Q: What does r2SCAN give for the (103) surface plane of tetragonal Ge2Rh2Sr in No. 139 (Rh termination above Ge)?
A: The surface relaxation Δz of the outer Rh atoms (relative to the slab center, outward positive) is -0.34 angstrom.

Task: estimate the r2SCAN result for the (010) surface plane of orthorhombic CGeTi3 in No. 63 (2 Ge termination above 2 Ti).
Answer: work function φ 5.12 eV

Task: estimate the r2SCAN result for La and Si on each other's sites in La2Si2O7 in P1 (charge: 0) (remark: ends as another defect, in which an exchanged atom lies far from the site that it was given).
Answer: E_f (close antisite pair) 3.82 eV

Task: estimate the r2SCAN+rVV10 with HSE06 band edges result for a native Se interstitial (Se_i) in cubic HgMg3Se4 in No. 215.
Answer: FWHM at room temperature of the luminescence from electron capture by a centre of charge +1 0.31 eV

Q: What does r2SCAN give for the Ga-Mg pair (Ga_Zr–Mg_Zr) in baddeleyite (zirconium oxide) (remark: the host may rearrange around Ga_Zr–Mg_Zr(-1))?
A: The Eb (Ga_Zr^1- + Mg_Zr^0 ⇌ (Ga_Zr–Mg_Zr)^1-, positive means attraction) is 0.82 eV.

Q: What does r2SCAN with HSE06 band edges give for an O-site vacancy (V_O) in monoclinic B2MgO5Sr in No. 14 (site 4e at 0.15 0.62 0.87, in the growth that favours it most)?
A: The midgap formation energy is 2.07 eV.

Task: estimate the DD-RSH-CAM result for I on Se's site in BiIn2Se4 in P4/nnc.
Answer: (1+/1-) charge transition level above the VBM 2.07 eV and (1+/1-) charge transition level below the CBM 0.45 eV

Q: What does r2SCAN give for the (11-21) surface of RbAu5 in P6/mmm (ending in half a plane of Au over RbAu4)?
A: The work function φ is 3.88 eV.

Task: estimate the HSE06 result for Cl incorporated on the Se sublattice (Cl_Se) in cubic RuSe2 (ruthenium diselenide) in No. 205.
Answer: (1+/0) charge transition level above the VBM 1.11 eV and (1+/0) charge transition level below the CBM 0.15 eV

Q: What does r2SCAN give for the (110) surface of CeIr2 in Fd-3m (ending in half a plane of CeIr over Ir)?
A: The scalar surface stress ½ Tr f (positive if tensile) is 1.9 N/m.

Task: estimate the r2SCAN with HSE06 band edges result for Si incorporated on the Ga sublattice (Si_Ga) in monoclinic Ga2Na8O7 in No. 14 (site 4e at 0.41 0.2 0.23, in the growth that favours it most).
Answer: midgap formation energy -0.72 eV

Task: estimate the r2SCAN+rVV10 with HSE06 band edges result for N on O's site in C3H3InO6 in P63 (site 6c at 0.02 0.58 0.76).
Answer: (1+/1-) charge transition level above the VBM 3.57 eV and (1+/1-) charge transition level below the CBM 3.23 eV

Q: What does r2SCAN+rVV10 with HSE06 band edges give for Ce incorporated on the In sublattice (Ce_In) in zincblende indium(III) phosphide in No. 216?
A: The number of unpaired electrons per defect of charge +1 is 0.00 and the number of unpaired electrons per defect of charge 0 is 1.

Q: What does HSE06 give for the (100) surface of Mg2CdSeS2 in Cmc21 (ending in CdSe over MgS, from the bulk band edges)?
A: The electron affinity is 3.71 eV.

Task: estimate the HSE06 result for a randomly substituted solid solution of YNiSb0.257Bi0.743 in No. 216.
Answer: calculated electronic band gap 0.34 eV

Q: What does HSE06 give for the (0001) surface plane of norsethite barium magnesium carbonate in No. 166 (half a layer of Ba termination above CO3, from the bulk band edges)?
A: The electron affinity is -1.47 eV.